DFT results

When an As dangling-bond centre with one As, one Ga and one In neighbour near the interface of Al2O3 and As-terminated In0.5Ga0.5As(001) (1.4 Å into the In0.5Ga0.5As from interface 2, the lower As-terminated (001) face of In0.5Ga0.5As against Al2O3, total charge 0, reaction: among the atoms of As-H + HF, a step that breaks As-H, As-H and Al-F and forms As-F and H-H) is calculated with RPBE (remark: one path at one site in one model; a more direct path may be much lower; more than one step, with one saddle converged; no saddle lies above both ends; not checked against measurements), the transition-state energy E_TS referenced to the isolated neutral passivated dangling bond and HF(g) is 0.85 eV.
When Si DB with Si_2O backbonding near the HfSiO4/Si(001) interface (0.6 Å into the Si from interface 2, the lower (001) face of Si against HfSiO4, total charge 0, reaction: Si-H + HF → Si-F + H2) is calculated with HISS (remark: one path at one site in one model; an end point may not be fully relaxed; more than one step, with one saddle converged; HSE06 and r2SCAN have different tops; not checked against measurements), the transition-state energy E_TS referenced to the isolated neutral passivated dangling bond and HF(g) is 0.90 eV.